According to PBEsol, ordered Ge₀.₅Si₀.₅O₂ (Fdd2, No. 43) (+3% uniaxial strain parallel to [001]) has a computed band gap of 4.28 eV.